When the (11-20) surface of CoI12Sc7 [R-3, no. 148] (outermost layer I, subsurface I, I and Sc) is calculated with r2SCAN+rVV10, the surface energy is 0.21 J m⁻².
When Er_Hg in Ag2GeHgS4 [I-42m, no. 121] is calculated with r2SCAN with HSE06 band edges (remark: 4f levels left out), the transition level ε(+/0) measured from the VBM is 1.22 eV and the transition level ε(+/0) measured down from the CBM is 0.01 eV.
When the (001) surface of α-O5V2 (outermost layer O, subsurface V) is calculated with r2SCAN+rVV10, the surface energy is 0.26 J m⁻².
When the (101) surface of AgFSeSr [P4/nmm, no. 129] (outermost layer Sr, subsurface AgF) is calculated with r²SCAN, the energy of filled surface states above the top of the valence band is 0.39 eV and the isotropic surface stress f (tensile positive) is -0.2 N/m.
When O_F in F3Rh [R-3c, no. 167] is calculated with DD-RSH-CAM, the transition level ε(0/-) measured from the VBM is 4.12 eV and the transition level ε(0/-) measured down from the CBM is 0.89 eV.
We ran r²SCAN on the (100) surface of Mo8P5 [Pm, no. 6] (outermost layer a half layer of P, subsurface P and Mo and, on the other side, outermost layer a half layer of P, subsurface 2 Mo) and found that its average surface energy is 2.04 J m⁻² and its mean surface stress (fxx + fyy)/2 (tension positive) is 2.6 N/m.
We ran r²SCAN on Nb in dilute solid solution in MgPPd5 [P4/mmm, no. 123] (remark: it replaces Mg) and found that its solution energy E_sol at solute saturation is -1.03 eV and its volume change of the host lattice is -0.7 Å³ per solute atom.
We ran HSE06 on Vac_O in Ag2O4Zn [I4_1/a, no. 88] (remark: The perfect crystal gains by a distortion that a defect or a carrier set off in another calculation, so it is probably unstable at 0 K, and these numbers are for the undistorted form) and found that its transition level ε(2+/+) measured from the VBM is 0.54 eV, its transition level ε(2+/+) measured down from the CBM is 1.64 eV, its transition level ε(+/0) measured from the VBM is 0.95 eV, its transition level ε(+/0) measured down from the CBM is 1.23 eV, its transition level ε(0/-) measured from the VBM is 1.20 eV and its transition level ε(0/-) measured down from the CBM is 0.98 eV.